Cs2RbKF4 [P2/m], cell parameters taken from Cs2RbTlF4
functional: SCAN
calculated smallest direct gap: 6.012 eV

Be2ZnCdTe4 [Pc]
functional: HSE06
ρ_calc: 5.487 g/cm^3
mean NN distance: 2.516 Å
lattice parameter along the a axis: 6.947 Å
b-axis length: 7.263 Å
unit-cell parameter c: 10.95 Å
cell angle beta (conventional cell): 129.3 deg

CaO2 [Immm]
functional: HSE06
calculated smallest direct gap: 4.595 eV

HfCoNiSi2 [I-4m2]
functional: r²SCAN+SOC
mean density of states in a window of roughly ±0.2 eV centred on EF: 0.379 states/eV per atom
max. atomic spin moment ms: 0.915 μ_B
largest single-atom μ_orb (magnitude): 0.042 μ_B

Na2CrSnI6 [R3]
functional: MACE-MPA-0 (machine-learned potential)
bulk modulus K: 18 GPa

Na4GaI5 [I4/m]
functional: r²SCAN
calculated smallest direct gap: 3.010 eV

Sr2PdPtGe6 [Amm2]
functional: r²SCAN
remark: without LO-TO splitting
top zone-centre optical mode: 234 1/cm

BaAgSi [P63/mmc]
functional: r²SCAN
E_form: -0.3 eV atom⁻¹

GaP [P-6m2]
functional: GFN1-xTB (tight binding)
E − EZB: 499.6 meV/atom

TaSi [Cmcm]
functional: r²SCAN+rVV10+SOC
mean density of states in a window of roughly ±0.2 eV centred on EF: 0.473 states/eV per atom
mean magnitude of the group velocity on the Fermi surface: 5.750 10⁵ m/s

Cd3Zn2Se2Te3 [R3m]
functional: PET-OMAD-S (machine-learned potential)
remark: without LO-TO splitting
top zone-centre optical mode: 198 1/cm

InAlMo2O8 [P-3m1]
functional: vdW-DF2
frequency of the lowest Γ-point optical mode (negative values denote imaginary frequencies): -35.41 1/cm

Pd4AuGaP [P4/mmm]
functional: r²SCAN
E_form: -0.5 eV atom⁻¹

CsK2Br3 [Immm], at 4 gigapascals
functional: r²SCAN
longest Br–neighbour distance in the first coordination sphere: 3.406 Å
relative volume variation: -16.65 %

Ru2NiAl3 [P-3m1]
functional: PBEsol
mean density of states in a window of roughly ±0.2 eV centred on EF: 0.234 states/eV per atom

Zr3RhCu2Al3 [P-62m]
functional: MS2
E_form: -0.6 eV atom⁻¹